crystal	case	method	remark	C_Q(⁷¹Ga) [MHz]
amorphous InGaZnO4 (cooled at 270 K/ps)	Ga atom (bonded to 4 O; 3.41 Å from the defect) at an O vacancy (charge 0; the missing O was bonded to 1 In, 1 Ga and 2 Zn; nearest metals Ga at 1.7 Å, In at 1.8 Å, Zn at 2.5 Å, Zn at 2.6 Å and Ga at 3.4 Å)	LAK on r²SCAN geometries	such values missed their lab check; a learned potential made the glass	-9.7